DFT-r2SCAN predicts that AlC2PTi4 [No. 187] has a zz component of the P electric-field-gradient tensor in its principal axis system of -3.74 ×10²¹ V/m² and a P-site field-gradient asymmetry parameter of 0.00. DFT-HSE06 gives CrOTe2Y [No. 12] a calculated E_gap of 0.00 eV. DFT-r2SCAN gives Y4NpP5 [Immm] a net magnetization of 0.00 μB per atom. r2SCAN+U predicts that Co3Eu2O8 [No. 12] has an electron effective mass m_n* (density of states) of 18 mₑ, a N_c at 300 K of 1.9e+21 per cm³, a splitting between the lowest CB and the next like-spin CB of 0.00 eV, a m_h* (DOS) of 30 mₑ, an effective density of states for holes at T = 300 K of 4.2e+21 per cm³ and an energy offset ΔE to the next same-spin valence band of 0.00 eV. DFT-r2SCAN predicts that B2 CaCd [Pm-3m] has a volume-specific absorption cross-section σ_abs/V of a small sphere in H₂O (400–700 nm) of 34 μm²/μm³ and a volume-specific absorption cross-section σ_abs/V of a small sphere in H₂O (700–1350 nm) of 8.2 μm²/μm³. r2SCAN+rVV10 gives Ce2PaRb3Se6 [No. 12] a local magnetic moment on Ce of 1.13 μ_B and a local magnetic moment on Pa of 1.29 μ_B. r2SCAN+rVV10 gives Ac2IRh2 [No. 187] an I 5p electron count per atom (filled states) of 5.2 and a mean energy of the filled iodine 5p states measured from the Fermi level of -5.09 eV. DFT-r2SCAN gives Ag4S5Sb [No. 87] a density of electronic states at ε_F of 0.46 per eV per atom. DFT-r2SCAN gives C2CoMnSc [No. 119] a L* of 77, an a* of -4, a CIELAB b* of 13 and a C* (CIELAB color) of 14. DFT-r2SCAN gives Cu2MgZn3 [No. 63] a L* of 91, an a* of -1, a CIELAB b* of 3 and a C* (CIELAB color) of 3. r2SCAN+rVV10 gives NaBaScBr6 [P-31c] a m* of holes parallel to the (001) plane of 12 mₑ and a c-axis hole mass m_h,c of 2.1 mₑ. r2SCAN+SOC gives C16H13N3O4 [P-1] a r²SCAN bandgap including SOC of 1.73 eV. r2SCAN+rVV10 predicts that AsGeTe3Tl [No. 11] has a shortest Ge–Te bond length of 2.74 Å, a shortest As–Te bond length of 2.75 Å and a shortest Tl–Ge bond length of 3.25 Å. DFT-r2SCAN gives In2PdY [No. 63] a mean net atomic charge of Y from Bader analysis of 1.66 e, a mean net atomic charge of Pd from Bader analysis of -1.25 e and a mean net atomic charge of In from Bader analysis of -0.20 e. DFT-r2SCAN predicts that BPd6Sr2Zn [No. 166] has a L* of 79, an a* of -1, a CIELAB b* of 4 and a C* (CIELAB color) of 4. DFT-r2SCAN predicts that Y2Ni2Al [Cmmm] has a resistivity × MFP, worst axis of 25.6 ×10⁻¹⁶ Ω m². DFT-r2SCAN gives Sc2AuGe [P21/m] a R at λ = 450 nm of 47 %, a R at λ = 550 nm of 48 %, a R at λ = 633 nm of 49 % and a R at λ = 650 nm of 50 %. DFT-r2SCAN gives Al2LaY4 [No. 166] an imaginary dielectric function ε_2 (interband only) at 0.5 eV of 49, an imaginary dielectric function ε_2 (interband only) at 0.75 eV of 37, an imaginary dielectric function ε_2 (interband only) at 1 eV of 37, an imaginary dielectric function ε_2 (interband only) at 1.25 eV of 28, an imaginary dielectric function ε_2 (interband only) at 1.5 eV of 23 and an imaginary dielectric function ε_2 (interband only) at 2 eV of 25. r2SCAN+rVV10 predicts that C18H18S4 [No. 14] has an average volume per atom of 10.1 Å^3/atom. r2SCAN+rVV10 gives Rb2Sc2Se6U [No. 12] an electron effective mass along a of 6.7 mₑ and a b-axis electron effective mass of 17 mₑ. r2SCAN+rVV10 gives ScTe5 [Cmcm] a zz component of the Sc electric-field-gradient tensor in its principal axis system of -0.80 ×10²¹ V/m², a Sc-site field-gradient asymmetry parameter of 0.97, a Sc quadrupolar coupling constant C_Q (absolute value) of 4.24 MHz and a highest-frequency Sc NQR line of 0.818 MHz. r2SCAN+SOC predicts that Hf2Mn [No. 164] has a magnetic anisotropy constant K of 0.18 MJ/m³ and a magnetic anisotropy energy (MAE) of 0.066 meV per magnetic atom. r2SCAN+rVV10 predicts that Mo2RuTe4 [No. 2] has a ΔE_f of -0.36 eV atom⁻¹. DFT-r2SCAN gives Sc2TaN3 [Pnma] a resistivity × MFP, worst axis of 19.8 ×10⁻¹⁶ Ω m². DFT-r2SCAN gives CrHfTa [No. 74] a R at λ = 450 nm of 56 %, a R at λ = 550 nm of 62 %, a R at λ = 633 nm of 61 % and a R at λ = 650 nm of 61 %. DFT-r2SCAN gives Au9Hf [No. 12] a density of electronic states at ε_F of 0.34 per eV per atom. DFT-r2SCAN predicts that RhAu5Zn6 [Immm] has a bare Drude plasma energy of 7.00 eV, an unscreened plasma energy (minimum over polarisation directions) of 6.34 eV, a localized surface plasmon resonance quality factor −ε_1/ε_2 at 633 nm of 1.3, a solar absorptivity of the opaque material of 24 %, a daylight transmittance of a 10 nm film of 35 % and a hyperbolic bandwidth of 0.00 eV. r2SCAN+rVV10 predicts that C7H4O2ClF [No. 2] has an energy offset between the first and second valence bands of 0.00 eV. r2SCAN+rVV10 predicts that SrGeI4 [C2/m] has a b-axis electron effective mass of 0.20 mₑ, an electron effective mass along a direction 8° from [100] of 0.71 mₑ and an electron effective mass at 8° from c* of 1.8 mₑ. r2SCAN+U predicts that MnO5Se2 [No. 15] has a normalized volume derivative of the magnetic moment, (V/M)(dM/dV) of 0.02 and a K of 37.7 GPa. r2SCAN+rVV10 shifted to the HSE06 gap gives Br8Pb3Tl2 [No. 12] a zero-frequency electronic refractive index of 2.10, a high-frequency dielectric constant ε_∞ of 4.41, a n at 589 nm of 2.20, a Δn (long-wavelength limit) of 0.042, a double refraction for 589 nm light of 0.057 and an Abbe number of 14. DFT-r2SCAN gives Bi2NbRh2Sc [No. 31] a ΔE_f of -0.64 eV atom⁻¹.